Within DFT (LDA), antipolar orthorhombic Pbca Hf₀.₅Zr₀.₅O₂ with a magnesium cation fraction of 9.38% and a compensating oxygen-vacancy concentration of 4.69% of O sites (stress-free, one quasi-random Zr15Hf14Mg3O61 cell) (remark: not checked against measurements) is found to have a shortest edge length of the pseudo-cubic unit cell of 4.981 angstrom, an intermediate pseudocubic lattice parameter of 5.033 angstrom and a largest pseudocubic lattice parameter of 5.132 angstrom. tetragonal (P42/nmc) Hf0.5Zr0.5O2 with Ge on 3.12% of the cation sites and uncompensated vacancies on 1.56% of the O sites (stress-free, one quasi-random Zr16Hf15GeO63 cell) was studied in DFT (LDA) (remark: not checked against measurements; the tetragonal cell is distorted, and is tetragonal only on average), where its shortest edge length of the pseudo-cubic unit cell equals 5.026 angstrom, its intermediate pseudocubic lattice parameter equals 5.031 angstrom and its largest pseudocubic lattice parameter equals 5.120 angstrom. polar o-phase (Pca21) HfO₂ containing uncompensated O vacancies at a site concentration of 3.12% (clamped to the polar phase's (001) plane at 0% biaxial strain, in its own lowest orientation, Hf32O62 cell) was studied in DFT (PBEsol) (remark: not checked against measurements), where its shortest edge length of the pseudo-cubic unit cell equals 5.014 angstrom, its intermediate pseudocubic lattice parameter equals 5.023 angstrom and its largest pseudocubic lattice parameter equals 5.227 angstrom. the tetragonal (P42/nmc) phase of Hf₀.₅Zr₀.₅O₂ doped with Mg on 3.12% of cation sites, with 1.56% of the O sites vacant for charge compensation (clamped to the polar phase's (111) plane at -1% biaxial strain, in its own lowest orientation, one quasi-random Zr16Hf15MgO63 cell) was studied in r2SCAN+rVV10 (remark: not checked against measurements; the tetragonal cell is distorted, and is tetragonal only on average), where its shortest edge length of the pseudo-cubic unit cell equals 5.076 angstrom, its intermediate pseudocubic lattice parameter equals 5.083 angstrom and its largest pseudocubic lattice parameter equals 5.160 angstrom. Within DFT (PBEsol), Dy-doped m-ZrO₂ (P21/c), 6.25 cat% Dy, with 1.56% compensating O vacancies (stress-free, one quasi-random Zr30Dy2O63 cell) (remark: not checked against measurements) is found to have a shortest edge length of the pseudo-cubic unit cell of 5.164 angstrom, an intermediate pseudocubic lattice parameter of 5.215 angstrom and a largest pseudocubic lattice parameter of 5.322 angstrom. Sm-doped m-ZrO₂ (P21/c), 6.25 cat% Sm, with 1.56% compensating O vacancies (stress-free, one quasi-random Zr30Sm2O63 cell) was studied in hybrid DFT (HSE06) (remark: not checked against measurements), where its shortest edge length of the pseudo-cubic unit cell equals 5.191 angstrom, its intermediate pseudocubic lattice parameter equals 5.211 angstrom and its largest pseudocubic lattice parameter equals 5.355 angstrom. monoclinic (P21/c) ZrO2 with Al on 12.5% of the cation sites, Si on 6.25% of the cation sites and compensating vacancies on 3.12% of the O sites (stress-free, one quasi-random Zr26Al4Si2O62 cell) was studied in r2SCAN+rVV10 (remark: not checked against measurements), where its shortest edge length of the pseudo-cubic unit cell equals 5.095 angstrom, its intermediate pseudocubic lattice parameter equals 5.096 angstrom and its largest pseudocubic lattice parameter equals 5.297 angstrom. antipolar orthorhombic Pbca ZrO₂ with a strontium cation fraction of 3.12% and a compensating oxygen-vacancy concentration of 1.56% of O sites (clamped to the polar phase's (111) plane at -1% biaxial strain, in its own lowest orientation, one quasi-random Zr31SrO63 cell) was studied in r2SCAN+rVV10 (remark: not checked against measurements), where its shortest edge length of the pseudo-cubic unit cell equals 5.031 angstrom, its intermediate pseudocubic lattice parameter equals 5.094 angstrom and its largest pseudocubic lattice parameter equals 5.256 angstrom. the tetragonal (P42/nmc) phase of Hf₀.₅Zr₀.₅O₂ doped with Al on 12.5% of cation sites, with 3.12% of the O sites vacant for charge compensation (clamped to the polar phase's (001) plane at 0% biaxial strain, in its own lowest orientation, one quasi-random Hf14Zr14Al4O62 cell) was studied in DFT (PBEsol) (remark: not checked against measurements; the tetragonal cell is distorted, and is tetragonal only on average), where its shortest edge length of the pseudo-cubic unit cell equals 4.995 angstrom, its intermediate pseudocubic lattice parameter equals 5.040 angstrom and its largest pseudocubic lattice parameter equals 5.218 angstrom. Within DFT (PBEsol), non-polar orthorhombic (Pbcn) HfO2 with Sc on 6.25% of the cation sites, compensating vacancies on 1.56% of the O sites and uncompensated vacancies on 3.12% of the O sites (stress-free, one quasi-random Hf30Sc2O61 cell) (remark: not checked against measurements) is found to have a shortest edge length of the pseudo-cubic unit cell of 4.918 angstrom, an intermediate pseudocubic lattice parameter of 5.183 angstrom and a largest pseudocubic lattice parameter of 5.658 angstrom. Sc/Nb co-doped tetragonal HfO₂ (P42/nmc) with 3.12% Sc and 3.12% Nb on the cation sites (stress-free, one quasi-random Hf30ScNbO64 cell) was studied in hybrid DFT (HSE06) (remark: not checked against measurements; the tetragonal cell is distorted, and is tetragonal only on average), where its shortest edge length of the pseudo-cubic unit cell equals 5.065 angstrom, its intermediate pseudocubic lattice parameter equals 5.093 angstrom and its largest pseudocubic lattice parameter equals 5.230 angstrom. tetragonal (P42/nmc) Hf0.5Zr0.5O2 with Ce on 9.38% of the cation sites (stress-free, one quasi-random Zr15Hf14Ce3O64 cell) was studied in DFT (PBEsol), where its shortest edge length of the pseudo-cubic unit cell equals 5.089 angstrom, its intermediate pseudocubic lattice parameter equals 5.099 angstrom and its largest pseudocubic lattice parameter equals 5.185 angstrom. monoclinic (P21/c) Hf₀.₅Zr₀.₅O₂ with La on 3.12% and Y on 3.12% of cation sites and compensating vacancies on 1.56% of O sites (stress-free, one quasi-random Hf15Zr15LaYO63 cell) was studied in hybrid DFT (HSE06) (remark: not checked against measurements), where its shortest edge length of the pseudo-cubic unit cell equals 5.161 angstrom, its intermediate pseudocubic lattice parameter equals 5.210 angstrom and its largest pseudocubic lattice parameter equals 5.333 angstrom. monoclinic (P21/c) Hf0.5Zr0.5O2 with Sr on 3.12% of the cation sites and compensating vacancies on 1.56% of the O sites (clamped to the polar phase's (001) plane at -3% biaxial strain, in its own lowest orientation, one quasi-random Zr16Hf15SrO63 cell) was studied in r2SCAN+rVV10 (remark: not checked against measurements), where its shortest edge length of the pseudo-cubic unit cell equals 4.895 angstrom, its intermediate pseudocubic lattice parameter equals 5.104 angstrom and its largest pseudocubic lattice parameter equals 5.404 angstrom. Within DFT (LDA), antipolar orthorhombic (Pbca) Hf0.5Zr0.5O2 with Ga on 6.25% of the cation sites and compensating vacancies on 1.56% of the O sites (clamped to the polar phase's (001) plane at +3% biaxial strain, in its own lowest orientation, one quasi-random Hf15Zr15Ga2O63 cell) (remark: not checked against measurements) is found to have a shortest edge length of the pseudo-cubic unit cell of 4.835 angstrom, an intermediate pseudocubic lattice parameter of 5.135 angstrom and a largest pseudocubic lattice parameter of 5.341 angstrom. the P21/c monoclinic phase of HfO₂ with La dopants on 6.25% of cation sites and Ta co-dopants on 6.25% (clamped to the polar phase's (001) plane at 0% biaxial strain, in its own lowest orientation, one quasi-random Hf28La2Ta2O64 cell) was studied in r2SCAN+rVV10 (remark: not checked against measurements), where its shortest edge length of the pseudo-cubic unit cell equals 5.058 angstrom, its intermediate pseudocubic lattice parameter equals 5.255 angstrom and its largest pseudocubic lattice parameter equals 5.265 angstrom.